{"formula": "Mg11Rh4In9", "sg": "Cmmm", "xc": "DFT-r2SCAN", "average atomic basin volume of magnesium from Bader analysis [Å³]": 6.7, "average atomic basin volume of rhodium from Bader analysis [Å³]": 28.9, "average atomic basin volume of indium from Bader analysis [Å³]": 32.1}
{"formula": "K7BaY2B15O30", "sg": "R32, no. 155", "xc": "DFT-r2SCAN", "average atomic basin volume of potassium from Bader analysis [Å³]": 20.8, "average atomic basin volume of barium from Bader analysis [Å³]": 26.9, "average atomic basin volume of yttrium from Bader analysis [Å³]": 12.9, "average atomic basin volume of boron from Bader analysis [Å³]": 1.6, "average atomic basin volume of oxygen from Bader analysis [Å³]": 17.4}
{"formula": "LaSc2MgAu4", "sg": "R-3m, no. 166", "xc": "DFT-r2SCAN", "DOS(EF) (with SOC) [per eV per atom]": 0.56}
{"formula": "C3H4N6O4", "sg": "Pna2_1, no. 33", "xc": "r2SCAN+rVV10", "electron effective mass me* along the c direction [m_e]": 3.2, "electron effective mass along a [m_e]": 28}
{"formula": "La4BiNS2", "sg": "Cmcm, no. 63", "xc": "r2SCAN+rVV10", "DOS(EF) (with SOC) [per eV per atom]": 0.46}
{"formula": "CaPtGa2Al", "sg": "Imm2", "xc": "DFT-r2SCAN", "average atomic basin volume of calcium from Bader analysis [Å³]": 14.0, "average atomic basin volume of platinum from Bader analysis [Å³]": 31.1, "average atomic basin volume of gallium from Bader analysis [Å³]": 20.5, "average atomic basin volume of aluminum from Bader analysis [Å³]": 9.8}
{"formula": "Ta2Nb4Au3C3", "sg": "C2/c", "xc": "DFT-r2SCAN", "plasma energy ħω_p [eV]": 4.97, "RMS Fermi velocity [×10⁵ m/s]": 5.37, "electrical resistivity times electron MFP [×10⁻¹⁶ Ω m²]": 11.2, "minimum plasma frequency [eV]": 4.43, "plasma frequency along the direction where it is highest [eV]": 5.22, "resistivity–mean free path product along the best axis [×10⁻¹⁶ Ω m²]": 10.0}
{"formula": "NiPtCuZn", "sg": "F-43m, no. 216", "xc": "DFT-r2SCAN", "Ni–Cu nearest-neighbor distance [Å]": 2.54, "Ni–Zn nearest-neighbor distance [Å]": 2.54, "Pt–Cu nearest-neighbor distance [Å]": 2.54}